Calculated properties

Compound; Space group; System; Method; Remark; Result
CaYCu2Ga4; Amm2, No. 38; (010) slab, 10.6-Å-thick slab; r2SCAN+D3(BJ)-ATM; -; density of states within about 0.2 eV of the Fermi energy 0.378 states/eV per atom
Cu2PSe4; I-42m, No. 121; (101) slab, 4.8-Å-thick slab; r2SCAN+SOC; doubtful: it includes the strain energy of another functional's geometry; surface energy γ 0.24 J/m2
BaCaCuN; Cmcm; -; r²SCAN; -; E_f -0.47 eV/atom
Pd2Ga2Al; P-3m1, No. 164; -; r2SCAN+rVV10; -; cell volume per atom 15.9 Å³/atom
LuZnSn2; -; (100)-cut slab, roughly 8 Å in thickness, outermost Lu sites occupied by Sc; SG4; -; electron work function 4.01 eV
YHf2Rh3; P4/mmm, No. 123; neutral Rh antisite on the Hf site, 24-atom supercell; r²SCAN; -; density of states within about 0.4 eV of the Fermi energy 0.671 states/eV per atom
ScRuIn; P-62m, No. 189; (10-10) slab, 17.5-Å-thick slab; HSE06; -; density of states within about 0.2 eV of the Fermi energy 0.505 states/eV per atom
ordered In0.5Al0.5N; Pmn21, No. 31; neutral missing N atom (site 2 of 4), 32-atom supercell; DSH; -; calculated energy of the lowest unoccupied state relative to the highest occupied state 0.000 eV
Rb2CdZn2S4; C2/m, No. 12; neutral missing Zn atom, 36-atom supercell; PBEsol; -; calculated energy of the lowest unoccupied state relative to the highest occupied state 0.000 eV
NbW2Mo; Immm, No. 71; (010) slab, 6.7-Å-thick slab; HSE06; -; density of states within about 0.2 eV of the Fermi energy 0.789 states/eV per atom
Ca2RuH6; Fm-3m, No. 225; (111) slab, 16.4-Å-thick slab; r2SCAN+D3(BJ)-ATM; -; surface energy γ 0.72 J/m2
beta-SeO2; Pmc21; V substituting for Se (site 2 of 2), 1 in 8; rVV10; -; ΔE_sub -4.35 eV
GaAlSe3; Cmc21, No. 36; 2D form, thickness 1 layer; GW (G0W0 from r2SCAN); -; calculated minimum direct band gap 3.618 eV
Ba2CuN2; I4/mmm, No. 139; (100) slab, 8.0-Å-thick slab; TASK; -; calculated VBM–CBM gap 0.00 eV
Pd3CuSe6; R3; -; TM; -; density of states within about 0.4 eV of the Fermi energy 0.443 states/eV per atom
In2AlN2As; Imm2, No. 44; (100) slab, 9.2-Å-thick slab; LDA; -; electron affinity χ 4.92 eV
Ta2Hf2C3; C2/m, No. 12; -; r²SCAN; -; cell volume per atom 13.2 Å³/atom
Rb4Al3InBi4H4; P3m1; -; PBEsol+D3(BJ); -; electron band mass 0.04 m₀
Y8As3Te4S; R-3m; neutral Te vacancy (site 1 of 2), 32-atom cell, from the pure elements; r²SCAN; -; E_f 4.04 eV
Fe6Co5NiPt2; Amm2, No. 38; -; r²SCAN; -; E_f -0.14 eV/atom
Cs2GeBr6; Fm-3m; (111) surface, 12.3 Å film; LDA; -; electron affinity χ 5.11 eV
Pd14InSb; P4/mmm, No. 123; neutral missing Pd atom (site 4 of 5), 32-atom host supercell, chemical potentials taken from the elemental phases; HSE06; doubtful: it includes the strain energy of another functional's geometry; E_f 1.57 eV
Ti4WGe3; I4/mcm, No. 140; -; optB88-vdW; doubtful: it includes the strain energy of another functional's geometry; E_f -0.50 eV/atom
ordered Hg0.5Zn0.5Se; P3m1, No. 156; neutral missing Se atom (site 6 of 8), 48-atom supercell; r²SCAN; -; "average nearest-neighbor outward relaxation at the defect site -0.047 angstrom; largest displacement magnitude among host-lattice atoms 1.742 angstrom"